DFT results

tetragonal VMnAl2 [P4/mmm, No. 123], -1.5% biaxial strain parallel to (001)
functional: HSE06
calculated E_gap: 0.0 eV

tetragonal Hf5MoNi4 [P4/mmm, No. 123], in the unit cell of Hf5MoRu4
functional: r2SCAN
c33: 183.7 GPa
c44: 39.62 GPa
Poisson's ratio (Hill): 0.352
longitudinal sound speed in the polycrystalline material: 3.946 km s⁻¹
polycrystalline transverse sound velocity: 1.887 km s⁻¹
elastic-constant Debye temperature T_D: 245.1 K

orthorhombic Pd5ZnAl2 [Cmmm, No. 65]
functional: PET-OMat-S (machine-learned potential)
K_0: 153 GPa

rhombohedral Tl3AsSe3 (thallium arsenic selenide) [R3m, No. 160], +2.25% axial strain in the [1-100] direction
functional: PBEsol
remark: doubtful
ε_∞ (isotropic average): 14.40
direction-averaged n(0): 3.795
experiment: unstrained Tl3AsSe3 (R3m): refractive index = 3.15 (single crystal, at 3390 nm, light polarised perpendicular to [100])